Calculated properties

* β-gallium(III) oxide, gallium-site bismuth, octahedral Ga site, neutral, 1e20 defects/cm³, averaged over directions: PBEsol (partly with r²SCAN force constants) + T-matrix and Boltzmann transport (remark: the same calculation in r2SCAN missed its lab check; probably a little high, from the phonon mesh) relative reduction in κph (300 K) 35 %, 300 K thermal resistivity rise due to defects 32 m K/kW